DFT (r2SCAN) predicts that S on O's site next to interstitial F in monoclinic HfO2 in P21/c (charge +1, on the O site with 3 Hf at 2.04 to 2.14 Å, atom: Hf with 6 O at 2.07 to 2.23 Å, 1 F at 2.16 Å and 1 S at 2.93 Å, 2.2 Å from the defect) has a Bader charge of Hf (ground state) of 2.66 e and a change in the Bader charge of Hf (from the perfect crystal) of 0.01 e.